First-principles data

With vdW-DF3-opt1, we obtain for Ge4SSe2Te (space group P2/m) a ΔHf of -0.21 eV atom⁻¹.

Calculations on CrFeH (space group Pmma) with PBEsol yield a ΔHf of -0.08 eV atom⁻¹.

Calculations on TiCu3Al2 (space group P63/mmc) with LAK (remark: doubtful: it includes the strain energy of another functional's geometry) yield a ΔHf of -0.23 eV atom⁻¹.

Calculations on Ba2IrO4 (space group P4/mmm) with SevenNet-0 (machine-learned potential) yield a ΔHf of -1.91 eV atom⁻¹.